When Ta5Mo3 (space group C2/m) is calculated with r²SCAN, the shortest Mo–Mo distance is 2.74 Å and the first-neighbor distance r(Ta–Mo) is 2.75 Å.
We ran r²SCAN on ScMgRh2Ga2 (space group P-3m1, #164) and found that its first-neighbor distance r(Rh–Ga) is 2.53 Å, its first-neighbor distance r(Mg–Rh) is 2.72 Å and its first-neighbor distance r(Sc–Ga) is 2.86 Å.